Computed values

Calculations on Ba2AuTlO4 [P4/mmm] with r²SCAN yield a reflectance at 589 nm of 16.37 %, a refractive index at 589 nm of 2.356, an extinction coefficient at 589 nm of 0.072, a refractive index at 193 nm of 1.752 and an extinction coefficient at 193 nm of 0.964.
Calculations on RuAl [P4/mmm] with r²SCAN yield a reflectance at 589 nm of 39.06 %, an extinction coefficient at 589 nm of 1.590 and an extinction coefficient at 193 nm of 0.821.